Calculated properties

We ran r2SCAN ΔSCF on Al on Y's site next to F on O's site in cubic Y2O3 [Ia-3] (charge -1, on the Y site with 6 O at 2.25 to 2.33 Å, atom: F with 3 Y at 2.26 to 2.38 Å and 2 O at 2.82 to 2.83 Å, part of the defect) (remark: such values missed their lab check, which had only other elements) and found that its F 1s BE shift referenced to the fluorine-on-oxygen defect with charge +1 is -1.16 eV, its F 1s BE shift due to initial-state effects, relative to the F-on-O defect at q = +1 is -1.22 eV and its final-state contribution to the F 1s core-level shift relative to F on the O site in charge state +1 is 0.06 eV.

We ran LAK on r2SCAN geometries on the metal atom (of those within 4 Å) whose 1s level changes most at an O vacancy (charge +2) in amorphous indium gallium zinc oxide with an atomic ratio of In:Ga:Zn = 1:3:6 (remark: such values missed their lab check; a learned potential made the glass; most sites include a lasting rearrangement of the glass) and found that its gallium-71 quadrupolar coupling magnitude C_Q averaged across 7 sites where the atom is gallium is 29.8 MHz, its ⁷¹Ga nuclear quadrupole coupling constant C_Q (smallest absolute value, 7 sites with Ga in that position) is 15.9 MHz, its ⁷¹Ga QCC magnitude (C_Q), max. of 7 sites where the metal is Ga is 66.3 MHz and its site-to-site variation (1σ) in the magnitude of the ⁷¹Ga nuclear quadrupole coupling constant C_Q among 7 gallium sites is 17.1 MHz.

When V_O near the interface of m-ZrO₂ (001) over amorphous SiO₂ (site 1.8 Å inside monoclinic ZrO₂, counted from interface 2, coordinated to 3 Zr) is calculated with HSE (remark: one site in one model), the net spin magnetic moment in charge state +2 is 0.00 Bohr magnetons and the minimum Zr–Zr distance across the vacancy (q = +2) is 3.85 Å.

We ran HSE06 ΔSCF on r2SCAN+rVV10 geometries on an O atom (bonded to H and C; donating an H bond to O) of intact adsorbed hexafluoroacetylacetone (enol) on clean (101)-oriented anatase-type TiO₂ surface (θ = 0.86 nm⁻²) (remark: its lab check passed, but had no case like this; at best metastable, as a reacted form is lower) and found that its O 1s BE (vs. E_vac of the adsorbate-free surface, one-point calibration to experiment) is 538.35 eV and its O 1s BE shift from the substrate signal is 2.70 eV.

When AlH(CH₃)/RuAl(100) (Al termination, CO precoverage 11.2 nm⁻²) (in-plane cell area 1.07 nm²) is calculated with optB88-vdW//rev-vdW-DF2 (remark: the same calculation in rev-vdW-DF2 missed its lab check on clean surfaces; the layer rearranges into a higher form than its reference, and a lower one may exist; an adsorbed state may be short-lived), the formation energy referenced to solid aluminum and CH₄ gas is 0.67 eV.

We ran HSE06 ΔSCF on r2SCAN+rVV10 geometries on a Pt atom (bonded to 5 C, and to Si of the surface) of intact adsorbed Pt(MeCp)Me3 on bare Si(100) p(2×2) surface with tilted dimers (θ = 0.85 nm⁻²) (remark: its lab check passed, but had no case like this; partly dissociated, with a bond stretched by over 18%; its calibration, in a metal, may not carry over; at best metastable, as a reacted form is lower; less sure for a transition metal in a compound) and found that its Pt 4f7/2 BE (vs. E_vac of the adsorbate-free surface, one-point calibration to experiment) is 77.95 eV.

We ran r2SCAN ΔSCF on r2SCAN+rVV10 geometries on a surface Ga atom (bonded to 3 O, and to F of the adsorbate; 0.1 Å below the adsorbate-free surface's top heavy atom; Ga-O 1.76 to 1.87 Å, Ga-adsorbate F 1.97 Å) beside reacted HF (split into F (on Ga) and H (on O)) on bare β-Ga2O3(010) (coverage 0.73 per nm²) (remark: its lab check passed, but had no case like this; the surface is metastable, as it has a lower form; its calibration, in a metal, may not carry over; other products may be lower) and found that its Ga 2p3/2 BE (vs. E_vac of the adsorbate-free surface, one-point calibration to experiment) is 1123.38 eV.

We ran rev-vdW-DF2 on the dissociation of adsorbed CH₃CH₂CH₂ into adsorbed CH₃CHCH₂ and H on Si/Ti-terminated C54 TiSi₂(131) (a < b < c setting) and found that its C–H distance in the transition state, breaking bond is 1.65 Å, its magnitude of the TS imaginary frequency with the slab atoms held fixed is 685 cm-1, its q_Bader(ads) at the TS is -0.50 e and its zero-point energy contribution to the forward activation barrier is -0.18 eV.